Simulation summary

Formula, Case, Theory, Remark, Result
COOH* on Al/Ir-terminated IrAl(110), -, RPBE//rev-vdW-DF2, the same calculation in rev-vdW-DF2 missed its lab check, "energy of formation from H2O(g), CH4(g) and H2(g) 1.60 eV"
atomic H adsorbed on Ni/Si-terminated NiSi(010) (axes b < a < c), -, rev-vdW-DF2, this method missed its lab check, formation energy referenced to gas-phase H2 -0.45 eV
CH2NCH adsorbed on Cu(111), -, rev-vdW-DF2, this method missed its lab check, "energy of formation from CH4(g), NH3(g) and H2(g) 3.93 eV"
Al(CH3) adsorbed on Mo(321), -, RPBE//rev-vdW-DF2, the same calculation in rev-vdW-DF2 missed its lab check, formation energy w.r.t. Al(s) + CH4(g) + H2(g) -0.65 eV
Mo(CH3C(CH2)(CH3)N) adsorbed on Si-terminated hexagonal MoSi2(10-11), -, r2SCAN+rVV10//rev-vdW-DF2, the same calculation in rev-vdW-DF2 missed its lab check, "E_form using solid Mo and CH4, NH3 and H2 gases as references 2.88 eV"
C2H5(ads) on NiSi2(111) with Si termination, -, rev-vdW-DF2, this method missed its lab check, "E_f (vs. CH4(g), H2(g)) 0.37 eV"
near-interface As vacancy at Al2O3 on cation-terminated In0.5Ga0.5As(001), "7.9 Å into the In0.5Ga0.5As from interface 2, the lower cation-terminated (001) face of In0.5Ga0.5As against Al2O3, at a site bonded to 2 Ga + 2 In, Fermi level at the VBM of In0.5Ga0.5As, against grey As", HISS, one site in one model; the defect moves or rebonds away from this site; not converged with the cell's size; not checked against measurements, formation energy (q = -3) 6.85 eV
SiFCH3 adsorbed on Ru(0001), -, r2SCAN+rVV10//rev-vdW-DF2, the same calculation in rev-vdW-DF2 missed its lab check, "E_f (vs. CH4(g), SiH4(g), HF(g), H2(g)) -2.67 eV"
oxygen interstitial (O_i) in a-InGaZnO4 quenched at a rate of 3 K/ps, "at a site where it rests at charge 0 as a peroxide ion, with O bonded to Zn at 2.08 Å, Ga at 2.20 Å, Zn at 2.21 Å, and O bonded to Ga at 1.93 Å, In at 2.20 Å, Fermi level at the conduction band minimum, against ½O2", HSE06, "a learned potential made the glass; not checked against measurements, and a related check on crystals missed; one site in one model", "defect formation energy, q = 0 0.74 eV; defect formation energy, q = -2 -0.67 eV"
I-precovered Ir(111) (5.8 I per nm²) with adsorbed CH2, lateral cell area: 1.03 nm², rev-vdW-DF2, this method missed its lab check on clean surfaces; an adsorbed state may be short-lived, "E_f (vs. CH4(g), H2(g)) 1.09 eV; adsorption energy penalty vs. the clean surface (positive = weaker binding) 0.44 eV"
CH2CHC* on N/Ti-terminated TiN(100), -, rev-vdW-DF2, this method missed its lab check, "E_f (vs. CH4(g), H2(g)) 4.43 eV"
CH3C(CH)NH adsorbed on Al/Ni-terminated NiAl(110), -, rev-vdW-DF2, this method missed its lab check, "energy of formation from CH4(g), NH3(g) and H2(g) 2.67 eV"
an O vacancy near the interface of amorphous ZrO2 on amorphous Al2O3, "5.6 Å into the amorphous ZrO2 from interface 2, at a site bonded to 3 Zr, Fermi level at the VBM of amorphous ZrO2, against O2 molecules", HISS, one site in one model; a nearby site is lower; a lower state of another sort isn't counted; not checked against measurements, formation energy (q = +1) 2.10 eV
SiF* on Co/Si-terminated CoSi2(110), -, rev-vdW-DF2, this method missed its lab check, "energy of formation from HF(g), SiH4(g) and H2(g) -1.99 eV"
Zn replacing Hf near the interface of an amorphous HfO2 layer on amorphous InGaZn4O7, "4.7 Å into the amorphous HfO2 from interface 1, at a site bonded to 7 O, Fermi level at the VBM of amorphous InGaZn4O7, against hcp Zn and hcp Hf", HISS, one site in one model; its depth differs with its charge; a hybrid's energy for a metal is a doubtful reference; not checked against measurements, formation energy (q = -2) 13.48 eV
substitutional N on the O site in amorphous In-Ga-O (In:Ga = 1:5), "O site, d(O–Ga) = 1.83, 1.85 Å and d(O–In) = 2.13 Å in the pristine structure, EF = E_CBM, chemical potentials from ½N2 and ½O2", HSE06 (relaxed in HSE06), "a learned potential made the glass; not checked against measurements, and a related check on crystals missed; one site in one model", "defect formation energy, q = +1 6.39 eV; defect formation energy, q = 0 4.60 eV; defect formation energy, q = -1 3.51 eV"